Simulation summary

MgYSc4Se8 in R3m, neutral Se vacancy (next to 4 Sc), 28-atom cell, from the pure elements by SevenNet-l3i5 (machine-learned potential) → ΔE$_f$ 4.5 eV
Ti$_2$CeO$_6$(11-20) slab in P-31m, trigonal, slab thickness = 10.1 Å by LDA+U (remark: doubtful: it includes the strain energy of another functional's geometry) → surface energy σ 1.4 J/m2